Simulation summary

According to vdW-DF-cx, the (100) surface of Hf2Ti4In3 (space group C2/m) (6.9 Å film) has a DOS within ~0.2 eV of E_F of 1.170 states/eV per atom. According to HSE, Sc5Bi4Se (space group I4/mmm) has a DOS within ~0.2 eV of E_F of 0.224 states/eV per atom. At the optB88-vdW level, a GePdY2(010) slab (space group P21/m, no. 11) (12.8 Å thin film) shows a DOS within ~0.2 eV of E_F of 0.457 states/eV per atom. According to HSE12, Mg4NbRh5 (space group P4/mmm, no. 123) has a DOS within ~0.2 eV of E_F of 0.284 states/eV per atom. According to GGA-PBEsol, a Rh4ScZnZr2(11-20) slab (space group R-3m, no. 166) (11.2 Å thin film) has a DOS within ~0.2 eV of E_F of 0.591 states/eV per atom. According to SCAN+rVV10, Fe2RhTi (space group F-43m, no. 216) has a DOS within ~0.2 eV of E_F of 0.429 states/eV per atom, an average Fermi velocity of 2.952 10⁵ m/s, a near-E_F spin polarization of 0.55 % and a largest on-site spin moment of 3.122 μB. At the SG4 level, a (11-20) film of InAu2SbBi2 (about 9 Å thick (on the ordered crystal's own axes), with Sn for the outermost In) shows a DOS within ~0.2 eV of E_F of 0.460 states/eV per atom. According to r²SCAN, titanium monosilicide (space group Cmmm, no. 65) has a DOS within ~0.2 eV of E_F of 0.512 states/eV per atom and an average Fermi velocity of 4.608 10⁵ m/s. At the rMS-RPBEl level, Mg5Bi (space group P-62m) (remark: doubtful) shows a DOS within ~0.2 eV of E_F of 0.508 states/eV per atom. At the HSE level, the (0001) surface of TaPd3 (space group P63/mmc) (11.5 Å film) shows a DOS within ~0.2 eV of E_F of 0.318 states/eV per atom. At the r²SCAN level, an AgAuCuSn(100) slab (space group P21/m, no. 11) (10.2 Å thin film) (remark: doubtful) shows a DOS within ~0.2 eV of E_F of 0.388 states/eV per atom. At the MS-B86bl level, RuV2 (space group Cmcm, no. 63) shows a DOS within ~0.2 eV of E_F of 0.644 states/eV per atom. According to BEEF-vdW, a CoHfSi(100) slab (space group P4/nmm, no. 129) (7.4 Å thin film) has a DOS within ~0.2 eV of E_F of 0.734 states/eV per atom. According to HSE, Au2Cu3 (space group R-3m, no. 166) has a DOS within ~0.2 eV of E_F of 0.239 states/eV per atom. At the HSE level, an Ag3AuIn(11-20) slab (space group R3m, no. 160) (8.9 Å thin film) shows a DOS within ~0.2 eV of E_F of 0.330 states/eV per atom. At the MS1 level, a CuGaZn3(100) slab (space group Cmcm, no. 63) (8.6 Å thin film) (remark: doubtful) shows a DOS within ~0.2 eV of E_F of 0.322 states/eV per atom.